Simulation summary

Within rVV10, Sn<sub>2</sub>HfS<sub>3</sub>Se<sub>3</sub> in P3m1 is found to have an electron band mass of 0.45 m₀.

Al4P2BiSb in P-4m2 was studied in DFT-PBEsol (remark: doubtful: the gap is so narrow that the bands may be inverted), where its electron band mass equals 0.25 m₀.

Cs<sub>2</sub>SrCaBr<sub>6</sub> in Fm-3m was studied in BEEF-vdW, where its electron band mass equals 0.37 m₀.

Cd<sub>2</sub>HgMgS<sub>4</sub> in R3m was studied in hybrid DFT (HSE06), where its electron band mass equals 0.16 m₀.

Cs<sub>2</sub>MgTiTe<sub>4</sub> in I-42m was studied in rMS-RPBEl, where its electron band mass equals 1.35 m₀.

Within DFT (r2SCAN), Ba<sub>3</sub>OTe<sub>2</sub> in P-3m1 is found to have an electron band mass of 0.42 m₀.

PCl<sub>3</sub> in P-1 was studied in DFT (LDA), where its electron band mass equals 0.95 m₀.

RbCdAs in P4/nmm was studied in DFT (r2SCAN), where its electron band mass equals 0.10 m₀.

NaAgPtF<sub>6</sub> in P312 was studied in r²SCAN+D3(BJ)-ATM (remark: doubtful), where its electron band mass equals 3.71 m₀.

SrLa<sub>2</sub>HfO<sub>6</sub> in R3 was studied in DFT (r2SCAN), where its electron band mass equals 0.63 m₀.

Pb2HgSn2S5 in R-3m was studied in HISS, where its electron band mass equals 0.20 m₀.

Within HISS+SOC, CuIn<sub>4</sub>AlSe<sub>8</sub> in P-42m is found to have an electron band mass of 0.17 m₀.

Cs2Hg3Pb2S8 in P-1 was studied in LDA (VWN), where its electron band mass equals 0.40 m₀.

Within r²SCAN+rVV10, SrMgS2O8 in P-3m1 is found to have an electron band mass of 0.53 m₀.

Within DFT (r2SCAN), CaBe<sub>5</sub>As<sub>4</sub> in P-3m1 is found to have an electron band mass of 0.45 m₀.

Within HSE06+D3(BJ), MgAcSiBr in R-3m is found to have an electron band mass of 0.47 m₀.

Within rVV10, SnGe<sub>3</sub>S<sub>3</sub>Te in Pm (remark: doubtful) is found to have an electron band mass of 0.60 m₀.

Within HSE06+D3(BJ), Li<sub>2</sub>CS<sub>3</sub> in P2<sub>1</sub>/m is found to have an electron band mass of 0.93 m₀.

Within mTASK, Na<sub>2</sub>HOBr in P2<sub>1</sub>/m is found to have an electron band mass of 0.45 m₀.

Sr<sub>3</sub>AsCl<sub>3</sub> in Pm-3m was studied in DFT (LDA), where its electron band mass equals 0.37 m₀.

KBeP in P63/mmc was studied in LMBJ, where its electron band mass equals 0.50 m₀.

Within DFT (r2SCAN), AgAl<sub>2</sub>O<sub>3</sub>Br in Cm is found to have an electron band mass of 0.35 m₀.

Li<sub>4</sub>IClBr<sub>2</sub> in I-4 was studied in r²SCAN+D3(BJ)-ATM, where its electron band mass equals 0.46 m₀.

SrMg<sub>2</sub>AsP in P3m1 (superlattice with 1/1 periodicity) was studied in DFT-PBEsol, where its electron band mass equals 0.37 m₀.

Cs<sub>3</sub>Ag<sub>3</sub>Sb<sub>2</sub> in R-3m was studied in DFT-PBEsol, where its electron band mass equals 0.39 m₀.

HfSn<sub>2</sub>S<sub>5</sub>Se in P3m1 was studied in DFT (LDA), where its electron band mass equals 0.50 m₀.

MgHgZn<sub>3</sub>S<sub>3</sub>Te<sub>2</sub> in Cm was studied in r²SCAN+rVV10, where its electron band mass equals 0.15 m₀.

In<sub>3</sub>Al<sub>2</sub>P<sub>5</sub> in R3m was studied in DFT (r2SCAN), where its electron band mass equals 0.38 m₀.

Within DFT (r2SCAN), LuNbO4 in P21/c (remark: doubtful) is found to have an electron band mass of 0.70 m₀.

Within DFT (r2SCAN), MgThN<sub>2</sub> in Pmmn is found to have an electron band mass of 0.36 m₀.

InGaAlN<sub>3</sub> in Cm was studied in vdW-DF-cx, where its electron band mass equals 0.16 m₀.

Within SCAN+rVV10, La<sub>4</sub>TeSe<sub>3</sub>At<sub>4</sub> in Cm is found to have an electron band mass of 1.60 m₀.